1. RuNaO₃ [C2/m]: MACE-MPA-0 (machine-learned potential) (remark: doubtful: it relaxed to a cell whose proportions differ from the given one's by over 8%) formation enthalpy -1.31 eV atom⁻¹
2. SnPt₂Sc [P6₃/mmc], zinc-for-tin substitution (ZnSn), 1/8 substitution: r2SCAN+SOC (remark: doubtful) substitution energy 0.27 eV